Simulation summary

Task: estimate the GGA-PBE result for β-Li2SO4 in P21/c (-3% uniaxial strain along [010], other dimensions held).
Answer: ΔE vs. the undeformed cell 3.412 meV atom⁻¹ and stress along the uniaxial loading direction (positive for tension) -2.386 GPa

Q: What does PBE+U give for CrCuF12Na6 in R-3?
A: The net magnetization is 0.2 μB per atom.

Task: estimate the PBE+D3 result for GeS4Si in I-4 (+3% uniaxial strain along [001], other dimensions held).
Answer: ΔE vs. the undeformed cell 3.041 meV atom⁻¹ and stress along the uniaxial loading direction (positive for tension) 1.492 GPa

Q: What does EAM (force field) give for MoW in Amm2 (+1.5% uniaxial strain along [010])?
A: The atomic volume is 16 Å³ per atom.